Computed values

formula, symmetry, method, result
Ti4C2SbS, P-6m2, DFT-r2SCAN, Ti 3d partial density of states at the Fermi level per eV per Ti atom 0.69; C 2p partial density of states at the Fermi level per eV per C atom 0.048; Sb 5s partial density of states at the Fermi level per eV per Sb atom 0.022; Sb 5p partial density of states at the Fermi level per eV per Sb atom 0.40; S 3p partial density of states at the Fermi level per eV per S atom 0.035
Sr2CaAu, Pnma, DFT-r2SCAN, Sr 4d partial density of states at the Fermi level per eV per Sr atom 0.86; Ca 3d partial density of states at the Fermi level per eV per Ca atom 0.50; Au 5d partial density of states at the Fermi level per eV per Au atom 0.038
GaNi₂Mg₂, C2/c, DFT-r2SCAN, Ni 3d partial density of states at the Fermi level per eV per Ni atom 0.38; Ga 4s partial density of states at the Fermi level per eV per Ga atom 0.058; Ga 4p partial density of states at the Fermi level per eV per Ga atom 0.47
Ir₆Cr₅W, P2/m, DFT-r2SCAN, W 5d partial density of states at the Fermi level per eV per W atom 0.47; Cr 3d partial density of states at the Fermi level per eV per Cr atom 0.78; Ir 5d partial density of states at the Fermi level per eV per Ir atom 0.53